Formula  System  Method  Minimum interatomic distance between Zr of the adsorbed molecule and W of the substrate surface [Å]  Minimum interatomic distance between N of the adsorbed molecule and W of the substrate surface [Å]  z(Zr, precursor) − z(top heavy atom, undisturbed layer) [Å]  q_Bader of the adsorbed molecule [e]
clean W(110) surface  tetrakis(dimethylamido)zirconium adsorbed on a full inhibitor layer of (dimethylamino)trimethylsilane (bound by SiMe3(NMe2) → SiC5H14N* + ½ H2; 2.0 per nm²), less one molecule per cell,, 1.48 nm² surface unit cell  r2SCAN+rVV10  2.82  2.22  -2.2  -0.59